Simulation summary

When Sn4Se7S [P1] is calculated with DFT (PBEsol), the Se–neighbour distance averaged over the 2 closest atoms is 2.550 Å.
When ordered In0.5Ga0.5AlSe2.5S0.5 [Pm, No. 6] is calculated with DFT (PBEsol), the Se–neighbour distance averaged over the 2 closest atoms is 2.437 Å and the S–neighbour distance averaged over the 2 closest atoms is 2.382 Å.
We ran DFT (PBEsol) on Ge2SeS3 [C2] and found that its Se–neighbour distance averaged over the 2 closest atoms is 2.364 Å and its S–neighbour distance averaged over the 2 closest atoms is 2.234 Å.